DFT results

1. rhombohedral Na2CaGeBr6 (R3, #146), Te substitutional on Br (site 1 of 2), 1 in every 18 substituted: vdW-DF-C09 net μ_spin per cell 1 μ_B, largest local magnetic moment (spin contribution) 0.792 μ_B
2. hexagonal RbLiCrO4 (P63, #173), Hg substitutional on Li, 1 in every 6 substituted: r2SCAN+rVV10 net μ_spin per cell 1 μ_B, largest local magnetic moment (spin contribution) 0.180 μ_B
3. Y2Sc2GaN5 (R3m), C substituting for N (next to 3 Ga and 3 Y), 1 in 15: PBEsol net μ_spin per cell 0.960 μ_B, largest local magnetic moment (spin contribution) 0.369 μ_B
4. LiNbO3-type ZnSnO3, Na substitutional on Sn, 25% Na doping: r²SCAN net μ_spin per cell 3 μ_B, largest local magnetic moment (spin contribution) 0.464 μ_B
5. ZrTiSnS6 (P3m1), Sc substituting for Ti, 1 in 4: r2SCAN+rVV10 (remark: doubtful) net μ_spin per cell 0.958 μ_B
6. trirutile Ta2VO6, Au substitutional on Ta, 1 in every 8 substituted: r2SCAN+D3(BJ) (remark: not the ground state) net μ_spin per cell 8 μ_B, largest local magnetic moment (spin contribution) 1.668 μ_B
7. TeO3 (R-3c), Mn substituting for Te, 12.5% Mn: MS0 net μ_spin per cell 1 μ_B, largest local magnetic moment (spin contribution) 2.255 μ_B
8. monoclinic MgMnO2 (C2/m, #12), neutral vacancy on the Mg sublattice, simulation box of 32 atoms: SOGGA11 net μ_spin per cell 2 μ_B, largest local magnetic moment (spin contribution) 4.401 μ_B
9. NbTeBr3 (P2/c), neutral Nb vacancy, 40-atom cell: rVV10 net μ_spin per cell 1 μ_B, largest local magnetic moment (spin contribution) 0.309 μ_B
10. chalcopyrite CuAlS2, Hg substitutional on Cu, 10% Hg doping: SOGGA net μ_spin per cell 0.924 μ_B, largest local magnetic moment (spin contribution) 0.249 μ_B
11. fergusonite LuNbO4, P substitutional on O (4-fold site), 6.25% P doping: r2SCAN+D3(BJ)-ATM net μ_spin per cell 1 μ_B, largest local magnetic moment (spin contribution) 0.458 μ_B
12. hexagonal Rb2K4SbBi (P-6m2, #187), Sr substitutional on Rb (next to 3 Bi and 6 K), 25% Sr doping: HSE06 (remark: doubtful) net μ_spin per cell 0.500 μ_B, largest local magnetic moment (spin contribution) 0.043 μ_B
13. tetragonal NaAgC2 (P4/mmm, #123), neutral native Ag interstitial, simulation box of 32 atoms: HSE06 (remark: doubtful) net μ_spin per cell 0.000 μ_B, largest local magnetic moment (spin contribution) 0.000 μ_B
14. monoclinic V3GaO8 (Cm, #8), Ti substitutional on vanadium (site 1 of 3), 16.7% Ti doping: vdW-DF net μ_spin per cell 3 μ_B, largest local magnetic moment (spin contribution) 0.914 μ_B
15. roquesite (CuInS2), Rh substitutional on Cu, 1 in every 8 substituted: HSE06 net μ_spin per cell 2 μ_B, largest local magnetic moment (spin contribution) 1.315 μ_B
16. cubic Si (Ia-3, #206), substitutional Mo atom, 1 in every 64 substituted: r2SCAN+rVV10 (remark: doubtful: the moment doesn't fit the electron count, so bands are partly filled on this k-mesh) net μ_spin per cell 1.787 μ_B, largest local magnetic moment (spin contribution) 1.251 μ_B
17. tetragonal Mg2Cd3Se5 (I-4m2, #119), Bi substitutional on Se (site 1 of 3), 1 in every 25 substituted: r²SCAN net μ_spin per cell 1 μ_B, largest local magnetic moment (spin contribution) 0.295 μ_B
18. monoclinic NiSiO3 (C2/c, #15), neutral vacancy on the Ni sublattice (4-fold site), simulation box of 40 atoms: r2SCAN+rVV10 net μ_spin per cell 16 μ_B, largest local magnetic moment (spin contribution) 1.961 μ_B
19. Cu2NiSnO4 (P2/m), Co substituting for Cu (site 2 of 2), 25% Co: revTPSS net μ_spin per cell 6 μ_B, largest local magnetic moment (spin contribution) 1.920 μ_B
20. monoclinic Bi2O2S (C2/c, #15), Pb substitutional on Bi, 1 in every 16 substituted: r²SCAN (remark: doubtful) net μ_spin per cell 0.999 μ_B
21. Tl3AsSe3 (R3m), neutral As-on-Se antisite, 28-atom cell: PBEsol (remark: doubtful) net μ_spin per cell 0.349 μ_B, largest local magnetic moment (spin contribution) 0.070 μ_B
22. AlNbO4 (P2), P substituting for O (site 4 of 6), 1 in 24: r²SCAN net μ_spin per cell 1 μ_B
23. orthorhombic Zn4SSeTe2 (Pmm2, #25), neutral antisite Te on the Zn sublattice (next to 2 Se and 2 Te), simulation box of 32 atoms: MGGAC net μ_spin per cell 1.988 μ_B, largest local magnetic moment (spin contribution) 0.614 μ_B
24. Ca5MnSe6 (C2/m), neutral Se interstitial, 36-atom cell: r2SCAN+rVV10 net μ_spin per cell 15 μ_B, largest local magnetic moment (spin contribution) 4.616 μ_B
25. Mn3Pt12Ga (P4/mmm): mTASK (remark: doubtful) net μ_spin per cell 13.81 μ_B
26. cubic Sr6ZrO8 (Fm-3m, #225), P substitutional on O (6-fold site), 12.5% P doping: SCAN net μ_spin per cell 1 μ_B, largest local magnetic moment (spin contribution) 0.270 μ_B
27. rhombohedral Ce2SeF4 (R-3m, #166), Cl substitutional on F (6-fold site), 25% Cl doping: r2SCAN-L net μ_spin per cell 2 μ_B, largest local magnetic moment (spin contribution) 0.989 μ_B
28. rhombohedral Mn2Cr3GaS8 (R-3m, #166), Cu substitutional on Mn, 1 in every 4 substituted: PBEsol (remark: doubtful: the moment doesn't fit the electron count, so bands are partly filled on this k-mesh) net μ_spin per cell 3.832 μ_B, largest local magnetic moment (spin contribution) 3.741 μ_B
29. MgSc4ZnO8 (R3m), neutral Sc vacancy (6-fold site), 28-atom cell: MS-B86bl net μ_spin per cell 3.001 μ_B, largest local magnetic moment (spin contribution) 0.690 μ_B
30. monoclinic Ba2NbN3 (C2/c, #15), neutral vacancy on the N sublattice (site 2 of 4), simulation box of 24 atoms: PBEsol (remark: doubtful) net μ_spin per cell 0.497 μ_B, largest local magnetic moment (spin contribution) 0.036 μ_B
31. hexagonal perovskite Ba5Ta4O15, Pb substitutional on Ta (3-fold site), 1 in every 4 substituted: r²SCAN net μ_spin per cell 1 μ_B, largest local magnetic moment (spin contribution) 0.341 μ_B
32. chalcopyrite CuBSe2 (I-42d), Pt substituting for Cu, 1 in 10: mBEEF net μ_spin per cell 0.927 μ_B, largest local magnetic moment (spin contribution) 0.366 μ_B